Calculated properties

Q: What does optB88-vdW give for In on the Pd site (In(Pd)) in Ba5Pd2Sn [Fmmm] (1 out of 8)?
A: The calculated energy of the lowest unoccupied state relative to the highest occupied state is 0.000 eV.

Task: estimate the SOGGA result for Ga substituting for Cu in stannite Cu2HgGeS4 [I-42m] (1 in 10).
Answer: calculated energy of the lowest unoccupied state relative to the highest occupied state 0.000 eV

Q: What does DD-PBE0 give for a neutral Zn vacancy in CdZnI4 [P-4m2] (24-atom cell)?
A: The calculated energy of the lowest unoccupied state relative to the highest occupied state is 2.089 eV.

Task: estimate the DSH result for Pb substituting for In in InCuHfSe3 [Cmcm] (1 in 6).
Answer: calculated energy of the lowest unoccupied state relative to the highest occupied state 0.000 eV and highest spin magnetic moment among all atomic sites 0.097 μB

Q: What does r2SCAN+D3(BJ)-ATM give for In6AlAs4Sb3 [R3m]?
A: The calculated energy of the lowest unoccupied state relative to the highest occupied state is 0.000 eV.

Q: What does revPBE0 give for Ga substituting for Hg (site 2 of 2) in MgCdHgS3 [P3m1] (1 in 6)?
A: The calculated energy of the lowest unoccupied state relative to the highest occupied state is 0.000 eV.

Task: estimate the r2SCAN result for a neutral In vacancy (site 5 of 6) in In6GaAlP8 [R3m] (48-atom cell).
Answer: calculated energy of the lowest unoccupied state relative to the highest occupied state 0.000 eV

Q: What does PBEsol give for W substituting for Cu in CuAlTe2 [I-42d] (1 in 8)?
A: The calculated energy of the lowest unoccupied state relative to the highest occupied state is 0.000 eV.

Q: What does HSE06 give for Er on the vanadium site (Er(V)) in scheelite lutetium orthovanadate (1 out of 8)?
A: The calculated energy of the lowest unoccupied state relative to the highest occupied state is 0.627 eV, the net magnetic moment of the simulation cell (spin only) is 5 μB and the highest spin magnetic moment among all atomic sites is 3.151 μB.

Q: What does LDA give for P on the As site (P(As)) (site 2 of 2) in In7As4Sb3 [R3] (1 out of 8)?
A: The calculated energy of the lowest unoccupied state relative to the highest occupied state is 0.000 eV.

Task: estimate the HSE06 result for a neutral F-site vacancy (V(F)) (site 2 of 2) in a sheet of ReOF2 (supercell size: 32 atoms) (remark: doubtful: a missing or small moment may come from starting with too little spin, or none).
Answer: calculated energy of the lowest unoccupied state relative to the highest occupied state 0.000 eV

Q: What does PBEsol give for Al on the Sn site (Al(Sn)) in SnGe7 [P-4m2] (1 out of 4)?
A: The calculated energy of the lowest unoccupied state relative to the highest occupied state is 0.000 eV.